With ωB97M-V/SMD//B3LYP-D4 with no outer waters, we obtain for [Ce(C₅H₇O₂)(H₂O)₆]³⁺ dissolved in water (square antiprismatic, singlet, ligand bound by 2 carbonyl O; ligand, in any protonation state: acetylacetonate) a HOMO energy of -9.630 eV, a LUMO energy (may be a diffuse state) of -2.781 eV, a continuum solvation energy of -1726.1 kJ/mol and a dipole moment (about the center of mass) of 8.91 D.
Calculations on [Ca(C₂O₄)(OH)(H₂O)₆]− in water (distorted dodecahedral, singlet, ligand bound by 1 carboxyl O; ligand, in any protonation state: oxalate) with ωB97M-V/SMD//B3LYP-D4 with no outer waters yield a HOMO energy of -9.203 eV, a LUMO energy (may be a diffuse state) of 0.586 eV, a continuum solvation energy of -393.2 kJ/mol and a dipole moment (about the center of mass) of 23.12 D.
With ωB97M-V/SMD//B3LYP-D4 with no outer waters, we obtain for [RuO(C₃H₂O₄)(H₂O)₃] in water (octahedral, triplet, ligand bound by 2 carboxyl O; ligand, in any protonation state: malonate) a HOMO energy of -9.246 eV, a LUMO energy (may be a diffuse state) of -0.362 eV, a continuum solvation energy of -260.1 kJ/mol and a dipole moment of 21.18 D.